First-principles data

## defect chalcopyrite Ga₂ZnS₄
DFT-r2SCAN results
largest phonon frequency in the Brillouin zone: 396 1/cm
zone-center wavenumber νLO of the highest longitudinal mode: 396 1/cm
mean phonon frequency: 228 1/cm
Debye temperature ΘD based on the mean phonon frequency ⟨ω⟩: 438 K
widest gap in the phonon density of states: 37 1/cm
zero-point energy (ZPE): 42.4 meV per atom

## SrBa₂B₂S₆ (C2/m, No. 12)
r2SCAN+rVV10 results
largest phonon frequency in the Brillouin zone: 888 1/cm
zone-center wavenumber νLO of the highest longitudinal mode: 888 1/cm
mean phonon frequency: 262 1/cm
Debye temperature ΘD based on the mean phonon frequency ⟨ω⟩: 503 K
widest gap in the phonon density of states: 338 1/cm
zero-point energy (ZPE): 48.7 meV per atom

## Al₂TeO₆ (P4₂/mnm, No. 136)
DFT-r2SCAN results
largest phonon frequency in the Brillouin zone: 861 1/cm
zone-center wavenumber νLO of the highest longitudinal mode: 861 1/cm
mean phonon frequency: 476 1/cm
Debye temperature ΘD based on the mean phonon frequency ⟨ω⟩: 913 K
widest gap in the phonon density of states: 0 1/cm
zero-point energy (ZPE): 88.6 meV per atom

## ordered GaSb₀.₇₅As₀.₂₅ (I4̄2m, No. 121)
r2SCAN+rVV10 results
largest phonon frequency in the Brillouin zone: 256 1/cm
zone-center wavenumber νLO of the highest longitudinal mode: 256 1/cm
mean phonon frequency: 155 1/cm
Debye temperature ΘD based on the mean phonon frequency ⟨ω⟩: 298 K
widest gap in the phonon density of states: 9 1/cm
zero-point energy (ZPE): 28.9 meV per atom

## CuAl2Cl8 (P21/c)
r2SCAN+rVV10 results
largest phonon frequency in the Brillouin zone: 584 1/cm
zone-center wavenumber νLO of the highest longitudinal mode: 584 1/cm
mean phonon frequency: 207 1/cm
Debye temperature ΘD based on the mean phonon frequency ⟨ω⟩: 398 K
widest gap in the phonon density of states: 63 1/cm
zero-point energy (ZPE): 38.6 meV per atom

## SrGeB₂O₆ (R3̄, No. 148)
DFT-r2SCAN results
largest phonon frequency in the Brillouin zone: 1405 1/cm
zone-center wavenumber νLO of the highest longitudinal mode: 1405 1/cm
mean phonon frequency: 540 1/cm
Debye temperature ΘD based on the mean phonon frequency ⟨ω⟩: 1036 K
widest gap in the phonon density of states: 230 1/cm
zero-point energy (ZPE): 100.4 meV per atom

## C₁₂H₁₄CuN₄O₅ (C2, No. 5)
r2SCAN+rVV10 results
largest phonon frequency in the Brillouin zone: 3591 1/cm
zone-center wavenumber νLO of the highest longitudinal mode: 3589 1/cm
mean phonon frequency: 1097 1/cm
Debye temperature ΘD based on the mean phonon frequency ⟨ω⟩: 2105 K
widest gap in the phonon density of states: 1458 1/cm
zero-point energy (ZPE): 204.1 meV per atom

## AlGeTe3 (P-31m)
r2SCAN+rVV10 results
largest phonon frequency in the Brillouin zone: 302 1/cm
zone-center wavenumber νLO of the highest longitudinal mode: 301 1/cm
mean phonon frequency: 142 1/cm
Debye temperature ΘD based on the mean phonon frequency ⟨ω⟩: 273 K
widest gap in the phonon density of states: 28 1/cm
zero-point energy (ZPE): 26.5 meV per atom

## CuAlTeSe (Cc)
DFT-r2SCAN results
largest phonon frequency in the Brillouin zone: 363 1/cm
zone-center wavenumber νLO of the highest longitudinal mode: 363 1/cm
mean phonon frequency: 171 1/cm
Debye temperature ΘD based on the mean phonon frequency ⟨ω⟩: 328 K
widest gap in the phonon density of states: 106 1/cm
zero-point energy (ZPE): 31.8 meV per atom

## Al₃Ir (P6₃/mmc, No. 194)
DFT-r2SCAN results
largest phonon frequency in the Brillouin zone: 464 1/cm
mean phonon frequency: 246 1/cm
Debye temperature ΘD based on the mean phonon frequency ⟨ω⟩: 473 K
widest gap in the phonon density of states: 11 1/cm
zero-point energy (ZPE): 45.8 meV per atom
cv at 298 K: 0.319 kJ/(kg K)

## ZnYCsSe₃ (Cmcm, No. 63)
r2SCAN+rVV10 results
largest phonon frequency in the Brillouin zone: 250 1/cm
zone-center wavenumber νLO of the highest longitudinal mode: 250 1/cm
mean phonon frequency: 126 1/cm
Debye temperature ΘD based on the mean phonon frequency ⟨ω⟩: 241 K
widest gap in the phonon density of states: 0 1/cm
zero-point energy (ZPE): 23.4 meV per atom

## ilmenite-type VCuO₃ (R3̄, No. 148)
DFT-r2SCAN results
largest phonon frequency in the Brillouin zone: 733 1/cm
mean phonon frequency: 353 1/cm
Debye temperature ΘD based on the mean phonon frequency ⟨ω⟩: 677 K
widest gap in the phonon density of states: 24 1/cm
zero-point energy (ZPE): 65.6 meV per atom
cv at 298 K: 0.590 kJ/(kg K)

## Pd₃Mn₂O₈ (C2/m, No. 12)
r2SCAN+U results
largest phonon frequency in the Brillouin zone: 646 1/cm
zone-center wavenumber νLO of the highest longitudinal mode: 646 1/cm
mean phonon frequency: 370 1/cm
Debye temperature ΘD based on the mean phonon frequency ⟨ω⟩: 711 K
widest gap in the phonon density of states: 28 1/cm
zero-point energy (ZPE): 68.9 meV per atom

## C5H7CdCl2N3O3 (P-1)
r2SCAN+rVV10 results
largest phonon frequency in the Brillouin zone: 3711 1/cm
zone-center wavenumber νLO of the highest longitudinal mode: 3711 1/cm
mean phonon frequency: 961 1/cm
Debye temperature ΘD based on the mean phonon frequency ⟨ω⟩: 1843 K
widest gap in the phonon density of states: 828 1/cm
zero-point energy (ZPE): 178.7 meV per atom

## AmOI (P4/nmm, No. 129)
r2SCAN+rVV10 results
remark: may be too low, without LO-TO splitting
largest phonon frequency in the Brillouin zone: 480 1/cm

## GeSiSe₃ (C2/m, No. 12)
r2SCAN+rVV10 results
largest phonon frequency in the Brillouin zone: 496 1/cm
zone-center wavenumber νLO of the highest longitudinal mode: 495 1/cm
mean phonon frequency: 183 1/cm
Debye temperature ΘD based on the mean phonon frequency ⟨ω⟩: 351 K
widest gap in the phonon density of states: 87 1/cm
zero-point energy (ZPE): 34.0 meV per atom